DFT results

C1 N2 V3 (space group P6$_3$/mmc) | DFT-r2SCAN | modulus of rigidity 234 GPa | Young's modulus 569 GPa